Computed values

We ran r2SCAN with HSE06 band edges on O on N's site in InAl3N4 (Cm) (site 2a at 0.42 0 0.73, in equilibrium with the phases into which the crystal would decompose) (remark: further charges may be stable) and found that its formation energy with Fermi level in mid gap is 0.10 eV.
We ran hybrid DFT (HSE06) on an indium-on-molybdenum antisite defect in In₂MoO₆ (P4₂/mnm, tetragonal) and found that its transition level above valence band (0/-1) is 0.85 eV, its transition level below conduction band (0/-1) is 1.46 eV, its transition level above valence band (-1/-2) is 1.35 eV, its transition level below conduction band (-1/-2) is 0.96 eV, its transition level above valence band (-2/-3) is 1.36 eV and its transition level below conduction band (-2/-3) is 0.96 eV.
When the (100) facet of RuNbO₄ (I4₁md, tetragonal) (O termination above O and Ru₂Nb₂O₄) is calculated with DFT (r2SCAN), the moment within spheres of topmost atoms (Ru) is 0.61 μB.
We ran r2SCAN with HSE06 band edges on C on As's site in skutterudite CoAs3 (Im-3) (in the growth that favours it most) and found that its formation energy with Fermi level at valence band top (charge 0) is 3.50 eV and its formation energy with Fermi level at valence band top (charge -1) is 3.50 eV.